First-principles data

Formula & Symmetry & Case & Functional & Remark & Result \\
\hline
Ge vacancy near the interface of pseudomorphic Si on Si0.75Ge0.25(001) & - & d = 2.1 Å from interface 1 into Si0.75Ge0.25, NN: 4 Si & HSE06 hybrid DFT & one site in one model; a nearby site is lower; a lower state of another sort isn't counted; this method missed its lab check; includes rebonding & defect level above the Si0.75Ge0.25 VBM for a change of charge from -1 to -2 with atoms frozen in the initial-state geometry 1.01 eV; Franck-Condon shift in the final state of the -1 → -2 charge transition 0.38 eV; defect level above the Si0.75Ge0.25 VBM for a change of charge from -2 to -1 with atoms frozen in the initial-state geometry 0.47 eV; Franck-Condon shift in the final state of the -2 → -1 charge transition 0.16 eV; ΔQ (-1/-2) 6.3 amu^½ Å \\
O migration at Pd(111) (toward the bulk) & - & O coverage 5.0 nm⁻² (3 per cell), least strongly bound atom, lowest-energy subsurface site at depth ≤ 2.15 Å → lowest-energy site at depth 2.15–4.3 Å, others stay on the surface & rev-vdW-DF2 & not checked against measurements & effective barrier for the overall process, ZPE not included 1.72 eV; zero-point energy correction to the barrier -0.02 eV; kinetic prefactor (300 °C) 7.4e+12 s⁻¹ \\
Ru(0001) with hcp-site O at one-quarter-monolayer coverage in a (2×2) arrangement & - & band of the bend of CH bonded to two C and Ru (mixed with the skeletal bend at CH bonded to two C and Ru; the 4th highest in wavenumber of 5 such; 11 modes per cell) at the reacting site after the step RuCp2 → C10H9Ru* + H* (RuCp2 dissociates at a C-H bond of a ring), 1.0 nm² supercell & r2SCAN+rVV10 & not checked against measurements; the product may have lower forms & IR intensity per cell with the field normal to the surface 8.5 km/mol \\
aluminum at a Σ7 (321)[-111] symmetrical tilt grain boundary in face-centered cubic iridium & - & substitutional at Ir site, 1.21 solute atoms/nm² & r2SCAN meta-GGA & - & shortest Al–Ir interatomic distance 2.49 angstrom; Al solute Bader net charge 2.22 e; Δδn (normal expansion, relative to clean GB) 0.00 angstrom \\
amorphous In-Zn-O with In:Zn = 1:2 & - & O atom (bonded to 1 In and 3 Zn; to 5 Zn without the defect; 3.77 Å from the defect) at interstitial H (charge -1; as a hydroxyl; nearest metals Zn at 2.5 Å, Zn at 2.5 Å, In at 2.7 Å, In at 2.9 Å and Zn at 3.0 Å) & LAK on r2SCAN geometries & such values missed their lab check; a learned potential made the glass; it may ionize in a larger cell; metals trap two of the electrons, and in HSE06 such forms are almost never as stable as charge +1; includes a lasting rearrangement of the glass & ¹⁷O quadrupolar coupling constant C_Q 2.01 MHz \\
initially bare Si-Co-Si-trilayer-terminated CoSi2(111) after adsorption of 16.4 Cl per nm² & - & reaction 1/2 Cl2(g) → Cl(surface), surface unit cell of 1.10 nm² & RPBE//r2SCAN+rVV10 & not checked against measurements; a rebuilt layer, which a real surface needn't reach; r2SCAN+rVV10's magnetism here may be an artefact & average reaction energy from zero to this coverage -1.15 eV; incremental reaction energy, averaged from 12.8 per nm² up to this coverage -0.34 eV \\
bixbyite In2O3 & - & vacancy-F pair (V(In)–F(O)), In site, CN = 6 (O), d_avg = 2.19 Å, M = 1 μB (q = -1), 0 μB (q = -2) & HISS & one charge is never the lowest (negative U) & ΔQ (-1/-2) 3.43 amu^½ Å; largest single-atom relaxation between charge states -1 and -2 0.18 angstrom \\
3C-SiC & - & Zn substituting for Si, μ_tot(q = 0) = 2 μB, μ_tot(q = -1) = 1 μB & HISS + one-dimensional multiphonon theory with HSE06 coupling & from an extrapolated curve; such values missed their lab check badly, and real capture can be far faster & direct MPE electron capture cross section at 300 K (initial charge 0) 1.2e-22 cm² \\
wurtzite GaN & P6_3mc, hexagonal & Sr substituting for Ga, charge +1, spin 1, about Cs symmetry, nucleus: Ga with 4 N at 1.93 to 1.95 Å, 4.64 Å from the atom with the most spin, mean of 2 alike & HSE06 hybrid DFT & rough, as it's sensitive to the k-mesh; the isotropic part lacks core polarization & ⁶⁹Ga A-tensor eigenvalue of least magnitude -0.55 MHz; middle principal value of A(⁶⁹Ga) by magnitude -5.06 MHz; largest-magnitude principal value of the ⁶⁹Ga hyperfine tensor -5.21 MHz \\
low-cristobalite SiO2(101) (single-silanol coverage: 4.9 nm⁻²) & - & gain peak (mostly the O-H stretch of OH bonded to Hf and Si) in the infrared difference spectrum (after less before, reacting groups only, field normal to the surface, 20 cm-1 line width) of the step O-HfCl2(OH)* + H2O → O-HfCl(OH)2* + HCl (earlier: HfCl4 binds at O-H and loses Cl as HCl, then H2O replaces the grafted group's Cl with OH, releasing HCl), 1.6 nm² supercell & r2SCAN+rVV10 & not checked against measurements; the product may have lower forms & per-cell gain in infrared absorption intensity, given as that of one equally tall line 4.7 km/mol \\
tetragonal (P42/nmc) HfO2 with Al on 9.38% of the cation sites and P on 9.38% of the cation sites & - & stress-free, one quasi-random Hf26Al3P3O64 cell & r2SCAN+rVV10 & the tetragonal cell is distorted, and is tetragonal only on average & mean qB(Al) 2.59 e; mean qB(Hf) 2.73 e; mean qB(P) 3.88 e; mean qB(O) -1.41 e \\
aqueous-phase oxidation of GeH2(SiH3)-SiH3 (a model cluster for SiGe) with H2O2 at the Ge-Si bond & - & explicit solvation by 6 extra waters, 1 molar etchant, oxidation in more than one elementary step & ωB97M-V/SMD//B3LYP-D4 & this method missed its lab check; a lower path may exist; ωB97M-V's barriers for Ge and SiGe are far above those from measured etch rates & gas-phase electronic contribution to ΔG‡ at 25 °C 90.3 kJ mol⁻¹; implicit solvation term in ΔG‡ (25 °C) -16.9 kJ mol⁻¹; zero-point energy contribution to the Gibbs free energy of activation at 25 °C -0.7 kJ mol⁻¹; thermal enthalpy contribution to the Gibbs free energy of activation at 25 °C -0.5 kJ mol⁻¹; entropy term (-TΔS) of the free energy barrier at 25 °C 52.5 kJ mol⁻¹ \\
monoclinic ZrO2 & P21/c & N on O's site next to Ta on Zr's site, charge +1, spin 1/2, on the O site with 3 Zr at a mean 2.09 Å, about C1 symmetry, nucleus: Zr with 6 O at 2.06 to 2.25 Å and 1 N at 2.18 Å, 2.18 Å from the atom with the most spin & PBEsol on HSE06 geometries & hardly checked against measurements for such a metal; this charge is never the stable one; the isotropic part lacks core polarization & ⁹¹Zr dipolar hyperfine term T (A∥ = a_iso + 2T) -1.22 MHz \\
SiOCN (amorphous, 11 at% H, model formula Si40O40N18C10H14) & - & reaction Si-N + CH3OH → Si-OCH3 + H-N of one molecule with one Si-N bond, one representative 1.74 Å bond, attacked Si coordinated by 2 O and 2 N, leaving N by 3 Si at 107° and 124° to that bond & PBE0-D3(BJ) on r2SCAN+rVV10 geometries & the glass is a bond-switching model & calculated Eg(Γ) before the molecule arrives 6.04 eV; calculated Γ-point electronic gap of the cell in the initial state (molecule in place, not yet reacted) 6.03 eV; calculated Eg (Γ point, TS) 6.00 eV; calculated band gap Eg of the simulation cell (Γ point, product) 5.93 eV \\
amorphous GeSe2 & - & one HCl molecule, at one cell's bottleneck, centred 1.69 Å from the nearest atom of the undisturbed glass, closest contact H to Se 2.20 Å & transition-state theory on r2SCAN+rVV10 & not checked against measurements; a learned potential made the glass; may hold only below about 10^4 Pa; the gas only turns or shifts at the saddle; the barrier is only a lower bound for its path; a lower path may be missing; the top is approximate, as no saddle converged; uncertain by an order of magnitude or more; a real film may be far more permeable & log₁₀ gas permeability in mol·m/(m²·s·Pa), that cell, dilute limit, 25 °C -28.5 \\
bare a-HfO2 surface & - & surface Hf atom (bonded to 5 O, and to O of the adsorbate; 1.9 Å below the adsorbate-free surface's top heavy atom) beside reacted MeOH (split into CH3O (on Hf) and H (on O)), adsorbed at a surface density of 0.84 × 10¹⁴ per cm² & r2SCAN+rVV10 & one small patch, and a learned potential made the glass; other products may be lower & shortest Hf–O bond length 2.00 angstrom; maximum bond distance r_max(Hf–O) 2.29 angstrom; Hf–O bond length to the adsorbate 1.93 angstrom \\
Si3N4 on Si(111) & - & N atom (bonded to 3 Si at 1.69 to 1.77 Å; 3.5 Å from the defect's centre; 0.7 Å into the amorphous Si3N4 from the interface) at an N vacancy (charge +1; 1.2 Å into the amorphous Si3N4 from the interface) in a stack & r2SCAN ΔSCF on HSE06 geometries & atoms' shifts narrowly missed their lab check; one small model of the interface; atoms move off their sites & defect-induced shift in the N 1s binding energy of the same atom 0.43 eV \\
SiO2 on (001) silicon under 1.5% in-plane biaxial compression & - & Si vacancy (charge -2; 2.1 Å into the Si from the interface; nearest its centre are Si at 1.4 Å, Si at 2.1 Å and Si at 2.1 Å) in a stack & PBEsol on HSE06 geometries & atoms' shifts narrowly missed their lab check; one small model of the interface & initial-state Si 2p XPS shift produced by the defect at a single atomic site 3.2 Å from its center -0.45 eV; defect-induced ΔEB(Si 2p) (initial state, one atom 3.5 Å from the defect center, lower of 2 distinct values there) -0.61 eV; defect-induced Si 2p BE shift without final-state effects (one atom 3.5 Å from the defect center, higher signed value of the 2 site types there) -0.43 eV; initial-state Si 2p XPS shift produced by the defect at a single atomic site 3.6 Å from its center -0.60 eV; mean defect-induced chemical shift of the silicon 2p binding energy (initial state, 2 atoms at 3.8 Å from the defect centre) -0.70 eV; defect-induced ΔEB(Si 2p) (initial state, one atom 3.9 Å from the defect center, lower of 2 distinct values there) -0.78 eV \\
gas-phase formation of MoH4Cl and HCl from MoH3Cl2 and H2 by protonolysis & - & - & PW6B95-D3(BJ)//ωB97X-D3(BJ) & the same calculation in ωB97M-V missed its lab check on transition metals' reaction enthalpies & ΔrH(298 K) 147.8 kJ mol⁻¹ \\
O-O-bond-conserving cleavage of the Si-N bond of Si(NHSiH3)2(OH)-NHSiH3 by anionic HO2⁻ in water (cluster model of silicon nitride) & - & 3 additional explicit water molecules, 1 M etchant, associative mechanism & PBE0-D3(BJ)/SMD//B3LYP-D4 & this method missed its lab check & ΔGPC relative to isolated reactants (T = 25 °C) -12.3 kJ mol⁻¹ \\
F diffusion along the Σ7 (321)[-111] symmetric tilt grain boundary in bcc W & - & - & DFT (PBEsol) & the same calculation in r2SCAN missed its lab check & activation energy for diffusion along [-111] (including any defect formation energy) 0.41 eV; activation energy for diffusion along [1-45] (including any defect formation energy) 3.23 eV; activation energy in the easiest direction minus the bulk value -0.63 eV; ΔQ + E_seg for the direction of lowest activation energy, with ΔQ = Qgb − Q_bulk -3.70 eV \\
the reaction HCl* → Cl* + H* on Si-terminated NbSi2(10-12) precovered with 3.9 SiCl per nm² & - & 1.53 nm² cell & optB88-vdW//rev-vdW-DF2 & the same calculation in rev-vdW-DF2 missed its lab check on clean surfaces' barriers; the clean surface's value is doubtful & transition-state energy relative to that on the clean surface, both referenced to the gas phase 0.15 eV \\
amorphous Ga-Zn-O with Ga:Zn = 1:1 & - & O atom (neighbours Ga at 1.88 Å (which has 4 O), Zn at 1.94 Å (4 O), Zn at 1.95 Å (4 O), Ga at 2.32 Å (5 O)), defect-free quenched configuration #5, spectral broadening 1 eV, measured ZnO peak used as the energy calibration standard & r2SCAN with a full core hole & such values missed their lab check; a learned potential made the glass & oxygen K-edge photoabsorption onset (defined by σ reaching 0.25 Mb) 532.50 eV; intensity-weighted mean energy of the O K-edge absorption (528–548 eV) 538.86 eV; E_peak (O K-edge XAS, peak 1 of 3) 534.3 eV; O K-edge XAS peak position (peak 2 of 3) 540.5 eV; energy position of peak 3 of 3 in the O K-edge absorption spectrum 543.1 eV \\
gas-phase dissociative ionization e⁻ + SiF3(iPr-amd) → SiF2(iPr-amd) + F⁺ + 2 e⁻ & - & iPr-amd: N,N'-diisopropylacetamidinato & ωB97M-V//ωB97X-D3(BJ) & not checked against measurements & thermochemical threshold at 0 K 24.40 eV \\